[DFT-PBEsol] Y2CrN in R-3m, +3% biaxial strain in the (0001) plane, other dimensions held: average DOS within approximately ±0.2 eV of the Fermi level = 0.811 states/eV per atom, avg. Fermi velocity vF = 2.482 10⁵ m/s, spin polarization near EF = 9.19 %, maximum site-projected spin moment = 3.729 Bohr magnetons, total energy per atom referenced to zero strain = 20.01 meV/atom, average in-plane stress (tensile positive) = 5.439 GPa
[AM05] AgInAu2Sn2 in R3m: average DOS within approximately ±0.2 eV of the Fermi level = 0.323 states/eV per atom
[DFT-PBEsol] TaTi3Sb2P2 in P3m1: average DOS within approximately ±0.2 eV of the Fermi level = 0.401 states/eV per atom, Hill shear modulus = 81.02 GPa, Young's modulus (Voigt–Reuss–Hill average) = 202.3 GPa, elastic stiffness c11 = 211.5 GPa, elastic stiffness c12 = 83.44 GPa, elastic stiffness c13 = 102.4 GPa
[mBEEF] ordered W0.2Mo0.8C in P-6m2: average DOS within approximately ±0.2 eV of the Fermi level = 0.192 states/eV per atom